First-principles data

Within DFT-PBEsol, Mg4TeS3 (Cm) is found to have a volume of 25 Å³/atom.

The (11-20) surface of SrGeTeO6 (P312) (5.1 Å film) was studied in MACE-MPA-0 (machine-learned potential), where its surface energy equals 1.0 J/m2.

Within r2SCAN+D3(BJ), the AlTi3O(110) surface (Cmcm) (5.8 Å film) is found to have a work function of 3.6 eV.

Within optPBE-vdW, the O_N defect (site 1 of 2) in Ti8CN3 (P-4m2) (1 in 6) is found to have a density of states within about 0.4 eV of the Fermi level of 0.546 states/eV per atom.

Within DFT-PBEsol, the Ga_Sn defect (site 2 of 3) in Sn8La2Mg (Cmmm) (1 in 24) is found to have a substitution energy of 0.2 eV.

The neutral V_Al defect (site 1 of 4) in Al4Ag2MoNb (Pmm2) (32-atom cell) was studied in HSE12, where its density of states within about 0.4 eV of the Fermi level equals 0.502 states/eV per atom.

the ZnCd2SSe2(11-20) surface (P3m1) (6.2 Å film) was studied in hybrid DFT (HSE06), where its ionization energy equals 6.3 eV.

Within r2SCAN+rVV10, InSc2Se (P6_3/mmc) is found to have a density of states within about 0.4 eV of the Fermi level of 0.555 states/eV per atom.

The neutral Pd_Ga defect in Ga2Cu3Pd3 (Pmmm) (32-atom cell) was studied in vdW-DF3-opt1, where its density of states within about 0.4 eV of the Fermi level equals 0.277 states/eV per atom.

The (010) surface of Sr2AgAl (P21/m) (9.3 Å film) was studied in vdW-DF3-opt2, where its work function equals 3.0 eV.

The (11-20) surface of La2CuZnSi2 (P-6m2) (6.2 Å film) was studied in DFT (r2SCAN), where its density of states within about 0.2 eV of the Fermi level equals 0.582 states/eV per atom.

BiSc4Te2S (Pmmm) was studied in DFT-PBEsol (remark: doubtful: the cell and its end members may not have kept one structure), where its energy of mixing from Sc4BiS3 and Sc4BiTe3 in the Pmmm structure equals 26.01 meV/atom.